Simulation summary

[r²SCAN] O9Pd2V3 (Cc, #9): maximum local spin moment = 0.950 μ_B
[PBE+D3(BJ)] NbSe8W3 (Imm2, #44), shear strain of +1.5% between the [001] and [010] directions: E_strained − E_unstrained = 0.297 meV/atom, shear stress τ = 0.310 GPa
[GGA-PBE] GeHfN2 (C2/m, #12): calculated Eg = 0.88 eV
[GLLB-SC] cubic AsGa, (110) biaxial strain, ε = +2%: calculated Eg = 0.52 eV; vs experimental value: unstrained AsGa (F-43m): band gap = 1.43 eV (bulk)